Calculated properties

Q: What does RPBE//r2SCAN+rVV10 give for the reaction Ba(HCOO)2* → Ba vacancy + Ba(HCOO)2(g) at a top Ba atom (originally bonded to 7 F) on (111) surface of BaF2 (surface area of 1.48 nm² per cell) (remark: not checked against measurements)?
A: The ΔE_des of the etch product is 3.21 eV.

Task: estimate the HSE06 + one-dimensional multiphonon theory result for the point defect Ni_Ga in zinc-blende GaP [No. 216] (net magnetization 2 μB (q = -1), 1 μB (q = -2)) (remark: other routes probably dominate; such values missed their lab check badly, and real capture can be far faster).
Answer: direct nonradiative multiphonon electron capture cross section at T = 300 K, initial charge state -1 1.4e-21 cm², direct nonradiative multiphonon electron capture cross section at T = 150 K, initial charge state -1 2.3e-23 cm², direct nonradiative multiphonon electron capture cross section at T = 450 K, initial charge state -1 2.1e-20 cm², C_n (300 K, direct multiphonon capture, defect charge q = -1 before capture) 2.7e-14 cm³/s and E_σ for electron capture near 300 K, initial charge state q = -1 0.17 eV

Q: What does optB86b-vdW on r2SCAN geometries give for the point defect Co_i in TaN [No. 189] (remark: not checked against measurements; may not be converged with the cell's size)?
A: The dissolution energy of Co, referenced to bulk Co is 5.27 eV.

Q: What does RPBE//r2SCAN+rVV10 give for the reaction OMe* → H2C=O* + H* (ligand's decomposition on a metal; following MeOH → OMe* + H) on bare Ir(111) (1.02 nm² cell) (remark: not checked against measurements)?
A: The reaction energy (negative = exothermic) is 0.01 eV and the reaction energy to the product, at the best site found is -0.07 eV.

Q: What does HSE06 on r2SCAN geometries give for an O atom (bonded to 2 Ga and 1 Zn at 1.81 to 2.08 Å) in a-GaZnO (Ga:Zn = 2:1) (defect-free, melt-quenched sample 3) (remark: such values missed their lab check; a learned potential made the glass)?
A: The C_Q(¹⁷O) is 3.40 MHz.

Q: What does rev-vdW-DF2 give for an ordered monolayer of the phosphonic acid C7H9O3P (R-PO(OH)2 → RPO3H* + H*, R = benzyl, H* on a surface anion) on bare rutile SnO2(110) (remark: not checked against measurements; sensitive to the slab's thickness; a small difference, which magnifies errors; at one density or more, a proton has passed between the heads, so the equation gives their average form; at one density or more, protons moved, so the layer isn't quite the equation's product)?
A: The grafting energy per additional molecule between grafting densities of 2.33 and 3.11 nm⁻² (negative = favourable) is -2.2 eV.

Task: estimate the DFT-PBEsol result for the band of the symmetric Ge-Si stretch of Si bonded to two Cl and two Ge (mixed with the symmetric Si-Cl stretch of Cl bonded to Si; one mode per cell) at the reacting site after the step SiCl2(g) → SiCl2* (at the two atoms of one dimer (bare Ge and bare Ge)) on H/Si(001)-(2×1) (fully covered apart from the reacting sites) (in-plane cell area of 2.4 nm²) (remark: the product may have lower forms).
Answer: mean bond length ⟨r⟩ of the stretching bonds 2.352 Å

Q: What does r2SCAN+rVV10 give for the etch step (*Ge)GeF3 → *GeF + GeF2(g) (GeF2 leaving; once the site has reacted with 2 HF) on H/Ge(111) at a coverage of one H on every top-layer Ge atom (simulation cell of 1.25 nm²) (remark: may include the relief of strain in an etched pit)?
A: The post-reaction outward dipole of the simulation cell minus that of the pre-reaction surface (any gas-phase product excluded) is 0.42 e Å.

Q: What does r2SCAN+rVV10 give for a freestanding HfO2 membrane with (111) faces and 10 cation layers, derived from the polar oIII polymorph (Pca2_1) (spontaneous polarization along c, positive termination gains 1 F⁻ and negative termination has 1 O swapped for F, both per 45 Å²) (remark: not checked against measurements)?
A: The ⟨M–O⟩ bond length of 4-coordinated O at the positive polar (P⁺) termination is 2.17 Å and the mean Bader charge of 4-coordinate oxygen at the positively polarised face is -1.35 e.

Q: What does r2SCAN+rVV10 give for a surface O atom (bonded to H and Si, and to Co of the adsorbate; level with the adsorbate-free surface's top heavy atom) beside the adsorbed product of the step O-Co(C5H5)* + H2O2 → O-Co(OOH)* + CpH (earlier: CoCp2 binds at O-H and loses Cp as CpH) on (101)-oriented α-cristobalite SiO2 with a single-silanol surface concentration of 4.9 × 10¹⁴ cm⁻² (0.61 nm⁻² coverage) (remark: the product may have lower forms)?
A: The O–H bond length is 0.97 Å, the O–Si bond length is 1.66 Å and the length of the O-Co bond to the adsorbed species is 2.13 Å.

Q: What does rev-vdW-DF2 give for the reaction Pt(MeCp)(CH3)2* → Pt(CH3)2* + (MeCp)* on Si-terminated PtSi(011) (axes b < a < c)?
A: The rigid-slab imaginary frequency at the first-order saddle point, given as a positive number is 155 cm^-1.

Q: What does PBEsol (partly with r2SCAN force constants) + T-matrix and Boltzmann transport give for the point defect Ni_i in corundum (Al2O3) (neutral charge state, defect density 1×10²⁰ cm⁻³) (remark: the same calculation in r2SCAN missed its lab check)?
A: The mean defect-induced phonon scattering rate at 2 THz is 190 ns⁻¹, the mean defect-induced phonon scattering rate at 3 THz is 17 ns⁻¹, the mean defect-induced phonon scattering rate at 4 THz is 180 ns⁻¹, the mean defect-induced phonon scattering rate at 6 THz is 140 ns⁻¹, the mean defect-induced phonon scattering rate at 8 THz is 140 ns⁻¹ and the mean defect-induced phonon scattering rate at 12 THz is 170 ns⁻¹.

Q: What does HSE06 on r2SCAN geometries give for an O atom (bonded to 4 Zn; 2.27 Å from the defect) at interstitial H (charge +1; as a hydroxyl; nearest metals Zn at 2.4 Å, Zn at 2.4 Å, Zn at 2.6 Å, Zn at 2.6 Å and In at 2.7 Å) in a-InZnO (In:Zn = 1:5) (remark: such values missed their lab check; a learned potential made the glass)?
A: The C_Q(¹⁷O) is 2.30 MHz.

Q: What does rev-vdW-DF2 give for an ordered monolayer of the phosphonic acid C18H39O3P (R-PO(OH)2 → RPO3H* + ½ H2, R = octadecyl) on clean aluminum (111) surface (4.84 molecules per square nanometre, with 1 in the computational cell) (remark: this kind of calculation missed its lab check)?
A: The z_max(molecules) − z_max(uncoated surface), excluding H atoms is 22.0 Å.

Task: estimate the LAK on r2SCAN geometries result for a Ga atom (neighbours O at 1.83, 1.83, 1.86 and 1.88 Å; nearest metal Ga at 2.82 Å; 4.97 Å from the defect) at an O vacancy holding one H (charge 0; as H on metal; the missing O was bonded to 3 Ga; nearest metals Ga at 1.9 Å, Ga at 2.1 Å, Ga at 2.3 Å, Ga at 3.1 Å and Ga at 3.1 Å) in glassy Ga2O3 (remark: a learned potential made the glass; this form is never the stable one in HSE06).
Answer: integrated s spin density within the atom's PAW sphere 0.005 electrons, n_p↑ − n_p↓ within the atomic PAW sphere 0.004 electrons and spin-up minus spin-down d occupation in the atom's PAW sphere 0.001 electrons

Task: estimate the transition-state theory on RPBE//r2SCAN+rVV10 result for the reaction AlCl3(g) → AlCl2* + Cl* (dissociative adsorption; AlCl2 goes to the Al adatom and Cl to the Al rest atom) at an adatom and the nearest rest atom (bare Al and bare Al) on clean AlN(0001)-(2×2) with Al adatoms (A = 1.00 nm² per surface cell) (remark: r2SCAN+rVV10 missed its lab check on barriers; a barrierless path may exist; a lower path may exist; one fragment hasn't reached its own site; the saddle may be that of another motion).
Answer: log10 of the rate constant in s⁻¹ from the adsorbed state at 1100 °C 11.3, log10 of the rate constant in s⁻¹ from the adsorbed state at 1350 °C 11.6 and log10 of the rate constant in s⁻¹ from the adsorbed state at 1600 °C 11.8

Task: estimate the LC-ωPBE-D3(BJ)/SMD//B3LYP-D4 result for the aqueous cleavage of the Ge-Si bond of GeH(OH)2-SiH3 (a cluster model of SiGe) by water (helped by NH3) (3 further explicit waters, etchant at 1 mol/L, associative path) (remark: this method missed its lab check; in ωB97M-V/SMD it lies below a neighboring minimum, so is no barrier from that side).
Answer: Gibbs free energy of the first transition state (Ge-O bond formation and H transfer) relative to the separated reactants at 25 °C 49.2 kJ/mol

Q: What does r2SCAN+rVV10 give for a shorted capacitor of polar (Pca21) Hf0.5Zr0.5O2 (001) between Ti-ended TiN(111) electrodes (8 cation planes thick, ordered alloy, rock-salt TiN strained to fit the film, abrupt single-domain model, polarization counted from cubic fluorite, with 1/2 O removed and 1/2 N added for each outermost cation at its top interface, polarized toward the top interface, at the interface that the polarization points away from) (remark: not checked against measurements; the film became distorted at an interface)?
A: The height of the first electrode layer above the film's outermost cations is 2.77 Å, the interface-plane rumpling on the electrode side is 0.18 Å, the areal charge density σ of the nearer electrode half from Bader analysis is 6.07 e/nm², the ⟨q_Bader⟩ of the film's outermost O atoms is -1.40 e and the largest outward offset of the film's O from its terminal cation layer is 1.68 Å.

Q: What does DFT (r2SCAN) give for a C dangling bond (backed by three Si) near the interface of SiO2 on 4H-SiC(1-100) (1.2 Å into the 4H-SiC from interface 2, total charge 0, reaction: C• + H2 → C-H + H) (remark: one path at one site in one model; only H's modes are counted; the same calculation in HSE06 missed its lab check)?
A: The ZPE correction to the forward barrier (H) is -0.017 eV, the ΔZPE of the forward barrier for D is -0.012 eV, the ZPE correction to the reverse activation energy (H) is -0.028 eV, the ZPVE correction to the reverse reaction barrier with D is -0.020 eV, the ZPE(final state) − ZPE(initial state), H isotope is 0.011 eV and the zero-point energy contribution to ΔE of reaction, with deuterium is 0.008 eV.

Q: What does DFT (r2SCAN) give for an O atom (bonded to 1 In, 1 Ga and 1 Zn; 3.67 Å from the defect) at an O vacancy with one H 2.3 Å away (charge -1; as H on metal; the missing O was bonded to 2 In and 1 Ga; the metals nearest to the vacant site are Ga at 1.4 Å, In at 1.8 Å, In at 2.2 Å, Ga at 3.3 Å and Zn at 3.5 Å) in amorphous InGaZnO4 cooled from the melt at 3 K/ps (remark: such values missed their lab check; a learned potential made the glass; metals trap two of the electrons, and in HSE06 such forms are almost never as stable as charge +1)?
A: The C_Q(¹⁷O) is 5.66 MHz and the quadrupolar asymmetry parameter η_Q is 0.52.

Task: estimate the DFT (r2SCAN) result for NaCl [No. 225] (under [110] uniaxial tensile stress) (remark: past the first instability in r2SCAN).
Answer: transverse strain perpendicular to the loading direction and to [001] at 22.5% tensile strain -4.2 %, transverse strain perpendicular to the loading direction and to [001] at 25% tensile strain -4.2 %, transverse strain perpendicular to the loading direction and to [001] at 25.6% tensile strain -4.1 %, transverse strain perpendicular to the loading direction and to [001] at 26.2% tensile strain -4.1 %, transverse strain perpendicular to the loading direction and to [001] at 27.5% tensile strain -4.0 % and transverse strain perpendicular to the loading direction and to [001] at 28.1% tensile strain -3.9 %

Q: What does PBEsol on r2SCAN geometries give for one impact of a neutral 75 eV Ar atom on pristine W(110) (θ_i = 0°, aim point 0.1 Å off the centre of the largest gap between the top atoms, impact parameters 1.57 Å and 1.73 Å to two W atoms at the top, T = 0 K) (remark: not checked against measurements; an atom ended towards the impact's periodic image; a longer run might end differently; one trajectory, not a mean)?
A: The energy of the relaxed post-impact slab and all outgoing species at rest, relative to the initial slab plus the isolated projectile is 3.46 eV.

Q: What does harmonic transition-state theory on rev-vdW-DF2 give for the reaction MoO2(acac)2* + O* → MoO2(acac)* + CH3C(O)2CHC(CH3)O* on Mo(321) (acac: acetylacetonate) (remark: this method missed its lab check on barriers; a lower path, on which other bonds change too, may exist; the barrier may be far too high, as the path may not begin at the reactant's lowest pose; only an estimate, as no saddle converged)?
A: The log₁₀(k_1/s⁻¹), forward step, per site with θ = 1 for each adsorbed reactant, T = 200 °C is -12.2, the log₁₀(k_1/s⁻¹), forward step, per site with θ = 1 for each adsorbed reactant, T = 300 °C is -7.9, the log₁₀(k_1/s⁻¹), forward step, per site with θ = 1 for each adsorbed reactant, T = 400 °C is -4.8 and the log10(k_rev/s⁻¹) at 300 °C, per site at unit coverages is -11.3.

Q: What does PBEsol on r2SCAN geometries give for Zn interstitial in a-MgSiO3 (charge state +2, averaged over cells) (remark: not checked against measurements; a learned potential made the glass; a lower path may be missing)?
A: The migration energy barrier to a distance of 10 Å, referenced to the lowest site is 2.45 eV.

Q: What does PBEsol on r2SCAN geometries give for Nb diffusion via vacancies in Al2Pt [No. 225] (occupying the Al lattice site, associated with a missing Al atom) (remark: not checked against measurements; activation energies built on it missed their lab check)?
A: The migration barrier in all three dimensions is 1.19 eV and the energy of the highest solute–vacancy exchange transition state above the lowest-energy solute–vacancy pair is 1.19 eV.

Q: What does r2SCAN+rVV10 give for a shorted capacitor of monoclinic (P21/c) Hf0.5Zr0.5O2 (001) between Ni(001) electrodes (8 cation planes thick, ordered alloy, clamped to the polar phase's lattice, twofold axis a along the polar phase's long axis, fcc Ni strained to fit the film, abrupt single-domain model) (remark: not checked against measurements)?
A: The min. principal electrode strain for lattice matching to the film (tensile > 0) is -3.2 % and the principal strain ε_max of the electrode constrained to the film lattice (negative if compressive) is 0.8 %.

Q: What does HISS give for a normal As–As bond in the vicinity of the In0.5Ga0.5As(001)/Al2O3 interface (In0.5Ga0.5As with As termination) (1.2 Å into the In0.5Ga0.5As from interface 1, the upper As-terminated (001) face of In0.5Ga0.5As against Al2O3, total charge 0, reaction: among the atoms of As-As + NH3, a step that breaks As-Al, O-Al and N-H and forms As-H) (remark: one path at one site in one model; a more direct path may be much lower; the reactants have a lower arrangement; not checked against measurements)?
A: The energy barrier from the initial state to the transition state is 1.29 eV.

Task: estimate the DFT (r2SCAN) result for interstitial oxygen in amorphous gallium zinc oxide (Ga:Zn = 1:1) (site that relaxes to a peroxide ion in charge state 0, with one O bonded to two Ga at 1.92 and 1.93 Å and the second O to two Zn at 2.04 and 2.13 Å, E_F = E_CBM, μ referenced to ½O2) (remark: a learned potential made the glass; not checked against measurements, and a related check on crystals missed; one site in one model; may include the glass's own relaxation).
Answer: energy required to form the defect in charge state 0 0.99 eV

Task: estimate the LAK on r2SCAN geometries result for an O atom (neighbours Zn at 1.83 Å (which has 4 O), Zn at 1.86 Å (4 O), Zn at 1.91 Å (4 O); 2.74 Å from the defect) at an O vacancy (charge +2; the missing O was bonded to 1 Ga and 2 Zn; nearest metals Ga at 2.4 Å, Zn at 2.7 Å, Zn at 2.7 Å, Zn at 2.7 Å and Zn at 2.8 Å) in a-GaZnO (Ga:Zn = 1:5) (remark: such values missed their lab check; a learned potential made the glass).
Answer: C_Q(¹⁷O) 2.85 MHz and quadrupolar asymmetry parameter η_Q 0.68

Q: What does TASK on r2SCAN geometries give for Cd-substituted AlP (F-43m, 3.12% Cd occupancy on the Al site, 7.6×10²⁰ cm⁻³) (neutral dopants arranged periodically, fixed undoped r2SCAN cell, without spin-orbit interaction) (remark: the same calculation in HSE06 missed its lab check; the mass is rough, as the band is strongly mixed)?
A: The hole optical mass is 0.677 m_0 and the bare plasma energy is 1.24 eV.

Task: estimate the DFT (r2SCAN) result for an O atom (bonded to 3 In and 1 Zn; 2.27 Å from the defect) at an O vacancy holding one H (charge -1; as H on metal; the missing O was bonded to 3 In and 1 Zn; nearest metals In at 1.9 Å, In at 2.1 Å, In at 2.6 Å, Zn at 2.7 Å and In at 2.9 Å) in a-InZnO (In:Zn = 2:1) (remark: such values missed their lab check; a learned potential made the glass; it may ionize in a larger cell; metals trap two of the electrons, and in HSE06 such forms are almost never as stable as charge +1).
Answer: C_Q(¹⁷O) -3.92 MHz and quadrupolar asymmetry parameter η_Q 0.50

Q: What does DFT (r2SCAN) give for an O atom (bonded to 3 In and 1 Ga at 2.00 to 2.31 Å) in a-In–Ga–Zn–O with cation ratio In:Ga:Zn = 3:1:1 (defect-free, melt-quenched sample 7) (remark: such values missed their lab check; a learned potential made the glass)?
A: The C_Q(¹⁷O) is -1.99 MHz and the quadrupolar asymmetry parameter η_Q is 0.82.